First-principles data

α-cristobalite SiO2(101) with 4.9 NH2 per nm², etch step (*O)3SiF + HF(g) + NH3(g) → (*O)2SiF2 + *OH + NH3(g) (HF breaking the Si-O back bond, with NH3 as the proton's relay), 1.63 nm² cell by r2SCAN+rVV10 (remark: the surface is metastable, as it has a lower form) → highest occupied level of the slab (before the step, relative to vacuum) -5.86 eV, lowest unoccupied level of the slab (before the step, relative to vacuum) -0.60 eV, highest occupied level of the slab (after the step, with any gaseous product gone, relative to vacuum) -5.99 eV, lowest unoccupied level of the slab (after the step, with any gaseous product gone, relative to vacuum) -0.76 eV